At the r2SCAN level, the (001) surface of Li3BN2 in P21/c shows a VBM depth below vacuum of 3.69 eV.

At the r2SCAN level, a (100)-oriented surface of MgCaF$_{4}$ in P2$_{1}$/c, No. 14 shows a VBM depth below vacuum of 7.92 eV.

According to r2SCAN+rVV10, a (111)-oriented surface of SnZnNa$_{2}$O$_{4}$ in P2/m, No. 10 has a VBM depth below vacuum of 5.00 eV.

At the r2SCAN level, a (01-12)-oriented surface of InAuO$_{2}$ in R-3m, No. 166 shows a VBM depth below vacuum of 5.20 eV.

According to r2SCAN+rVV10, a (100)-oriented surface of Cu$_{2}$BaO$_{2}$ in I4$_{1}$/amd, No. 141 has a VBM depth below vacuum of 3.46 eV.

At the r2SCAN level, a (100)-oriented surface of AgB$_{3}$O$_{5}$ in Pna2$_{1}$, No. 33 shows a VBM depth below vacuum of 7.26 eV.

According to r2SCAN, a (11-20)-oriented surface of InLuO$_{3}$ in P6$_{3}$cm, No. 185 has a VBM depth below vacuum of 5.95 eV.

According to r2SCAN+U, a (100)-oriented surface of FeK$_{2}$F$_{5}$ in C2/m, No. 12 has a VBM depth below vacuum of 6.50 eV.

At the r2SCAN+rVV10 level, the (001) surface of K4Zn3F10 in I4/mmm shows a VBM depth below vacuum of 5.56 eV.

At the r2SCAN level, a (130) slab of RbSm2CuSe4 in Cmcm, orthorhombic (remark: 4f levels left out) shows a VBM depth below vacuum of 4.43 eV.

According to r2SCAN+rVV10, the (001) surface of Ge3TeSe2 in C2/m has a VBM depth below vacuum of 4.38 eV.

According to r2SCAN, a (110)-oriented surface of NbCu$_{3}$Se$_{2}$S$_{2}$ in Cmm2, No. 35 has a VBM depth below vacuum of 4.77 eV.

According to r2SCAN, the (001) surface of NaLaTiO4 in P4/nmm has a VBM depth below vacuum of 5.15 eV.

At the r2SCAN level, a (010)-oriented surface of SiPN$_{3}$ in Cc, No. 9 shows a VBM depth below vacuum of 6.74 eV.

At the r2SCAN level, a (01-12)-oriented surface of PdCaF$_{6}$ in R-3, No. 148 shows a VBM depth below vacuum of 8.90 eV.

At the r2SCAN+rVV10 level, a (2-1-14)-oriented surface of Mo$_{3}$CsCl$_{7}$ in P-31c, No. 163 shows a VBM depth below vacuum of 6.43 eV.